Simulation summary

Q: What does r2SCAN+U linear response give for K2Ni2CoF9 (space group P3m1) (transition: Néel)?
A: The mean-field Néel temperature T_N from linear-response theory is 399 K, the Curie-Weiss temperature from linear response is -347 K, the magnon bandwidth from linear-response theory is 106 meV and the magnon velocity vm calculated by the linear-response method is 25.2 km s⁻¹.

Task: estimate the r2SCAN linear response, mean field result for CsFeO2 (space group Fd-3m).
Answer: mean-field Néel temperature T_N from linear-response theory 1837 K

Q: What does r2SCAN linear response, mean field give for KFeSe2 (space group C2/c) (transition: Néel)?
A: The mean-field Néel temperature T_N from linear-response theory is 1737 K.

Task: estimate the r2SCAN linear response, mean field result for vanadium(II) chloride (VCl2) (space group Pmma).
Answer: mean-field Néel temperature T_N from linear-response theory 619 K

Task: estimate the r2SCAN linear response, mean field result for Li2CaOs2O7 (space group I4/mmm).
Answer: mean-field Néel temperature T_N from linear-response theory 909 K

Task: estimate the PBE linear response, mean field result for K2ReBr2Cl4 (space group I4/mmm) (transition: Néel).
Answer: mean-field Néel temperature T_N from linear-response theory 61 K

Q: What does r2SCAN linear response, mean field give for KYCo2O5 (space group P4/mmm)?
A: The mean-field Néel temperature T_N from linear-response theory is 1544 K.

Task: estimate the r2SCAN linear response, mean field result for Rb2NiPdF6 (space group P4/mmm).
Answer: mean-field Néel temperature T_N from linear-response theory 719 K

Q: What does r2SCAN+U linear response give for Ba3Co3O8 (space group P21) (transition: Néel)?
A: The mean-field Néel temperature T_N from linear-response theory is 762 K, the Curie-Weiss temperature from linear response is -665 K, the magnon bandwidth from linear-response theory is 124 meV and the magnon velocity vm calculated by the linear-response method is 27.4 km s⁻¹.

Q: What does r2SCAN linear response, mean field give for K2NiI2Br2 (space group I4/mmm)?
A: The mean-field Néel temperature T_N from linear-response theory is 542 K.

Task: estimate the r2SCAN linear response, mean field result for In2CrAsTe3 (space group R3m).
Answer: mean-field Néel temperature T_N from linear-response theory 572 K

Q: What does PBE+U linear response, mean field give for BaSrCuHgO4 (space group P4mm) (transition: Néel)?
A: The mean-field Néel temperature T_N from linear-response theory is 399 K.

Task: estimate the PBE+U linear response, mean field result for VReF6 (space group P4/mmm) (transition: Néel).
Answer: mean-field Néel temperature T_N from linear-response theory 615 K

Task: estimate the r2SCAN linear response, mean field result for LiMnAlSb2 (space group P-4m2).
Answer: mean-field Néel temperature T_N from linear-response theory 589 K

Q: What does r2SCAN linear response, mean field give for Ca3Fe2O4Br2 (space group I4/mmm)?
A: The mean-field Néel temperature T_N from linear-response theory is 1414 K.

Q: What does r2SCAN linear response give for vanadium phosphorus trisulfide (VPS3) (space group C2/m) (transition: Néel)?
A: The mean-field Néel temperature T_N from linear-response theory is 905 K, the Curie-Weiss temperature from linear response is -859 K, the magnon bandwidth from linear-response theory is 178 meV and the magnon velocity vm calculated by the linear-response method is 66.2 km s⁻¹.

Q: What does r2SCAN linear response, mean field give for MgVICl3 (space group C2/m)?
A: The mean-field Néel temperature T_N from linear-response theory is 106 K.

Task: estimate the r2SCAN linear response, mean field result for CaMnO3 (space group Pm-3m).
Answer: mean-field Néel temperature T_N from linear-response theory 330 K

Task: estimate the r2SCAN linear response, mean field result for Ni2TeSe (space group P-6m2).
Answer: mean-field Néel temperature T_N from linear-response theory 593 K

Q: What does r2SCAN linear response, mean field give for K2WTcO6 (space group R-3m) (transition: Néel)?
A: The mean-field Néel temperature T_N from linear-response theory is 1306 K.

Q: What does PBE linear response, mean field give for CaYMnGe2 (space group Cmcm) (transition: Néel)?
A: The mean-field Néel temperature T_N from linear-response theory is 660 K.

Task: estimate the r2SCAN linear response, mean field result for Li2VO2F (space group C2/m) (transition: Néel).
Answer: mean-field Néel temperature T_N from linear-response theory 519 K

Task: estimate the r2SCAN+U linear response result for LiMn(O2)(PO4) (space group P42/m) (transition: Néel).
Answer: mean-field Néel temperature T_N from linear-response theory 99 K, Curie-Weiss temperature from linear response -61 K, magnon bandwidth from linear-response theory 21 meV and magnon velocity vm calculated by the linear-response method 8.1 km s⁻¹

Q: What does r2SCAN linear response, mean field give for RbFe2Te3 (space group Cmcm)?
A: The mean-field Néel temperature T_N from linear-response theory is 1566 K.